DFT results

orthorhombic ordered Sr0.5Ca0.5HfO3 [Imm2]
functional: HSE06
calculated band gap Eg: 5.71 eV

monoclinic K2CaTiS4 [P2/m]
functional: r²SCAN
calculated band gap Eg: 0.69 eV

Ba4PdPt3Te4 [C2]
functional: HISS
energy relative to the composition-weighted average of BaPdTe and BaPtTe in their I41md forms: 0.500 meV atom⁻¹

C [Fd-3m], -2.4% uniaxial strain along [111]
functional: MS0
calculated direct band gap: 6.627 eV
lab value: unstrained C (diamond, Fd-3m): smallest direct gap = 7.4 eV (single crystal, 300 K, type IIa, optical)

Pb3CdSTe3 [Amm2]
functional: HSE06
calculated band gap Eg: 1.13 eV

trigonal ZrW5N6 [P-3m1]
functional: r²SCAN
ρ: 14.43 g/cm3
average nearest-neighbor distance: 2.154 angstrom
length of lattice vector a: 3.261 angstrom
length of lattice vector c: 13.68 angstrom
W-site bond length averaged over the 6 nearest neighbours: 2.184 angstrom

rhombohedral ZnAlAsTe [R3m]
functional: PBEsol
θD^el: 286.0 K

rhombohedral AgPbP [R3m]
functional: PBEsol
remark: doubtful: the gap is so narrow that the bands may be inverted
hole conductivity effective mass (directional harmonic mean): 0.246 m_0